Calculated properties

GaN (gallium(III) nitride), Al_Ga–Fe_Ga center, charge 0, spin 5/2, about C1 symmetry, nucleus: Ga with 4 N at 1.94 to 1.96 Å, 3.17 Å from the atom with the most spin by DD-PBE0 on HSE06 geometries => quadrupole coupling eQVzz/h of ⁶⁹Ga 4.08 MHz, net spin on the atom (in its Voronoi cell) 0.009 electrons
β-gallia, Al_Ga–Ca_Ga center, charge 0, spin 1/2, on the Ga site with 6 O at a mean 2.00 Å and the Ga site with 6 O at a mean 2.00 Å, about C1 symmetry, nucleus: Ga with 4 O at 1.83 to 1.87 Å, 4.19 Å from the atom with the most spin by DFT-HSE06 => quadrupole coupling eQVzz/h of ⁶⁹Ga 14.9 MHz, field-gradient asymmetry η 0.88, net spin on the atom (in its Voronoi cell) 0.001 electrons, net p spin on the atom (in its PAW sphere) 0.001 electrons, net d spin on the atom (in its PAW sphere) 0.001 electrons